Simulation summary

Formula & Space group & Functional & Mean bond length between the Hf site and its 14 nearest neighbours [angstrom] \\
\hline
HfV₆Mn₂ & #12 & r²SCAN & 2.820 \\
HfPd2CoSi4 & Pm & r²SCAN & 2.949 \\